First-principles data

- PbIn3Ru2 (space group Pmna, No. 53): MACE-MPA-0 (machine-learned potential) mean atomic volume 22.3 Å³ per atom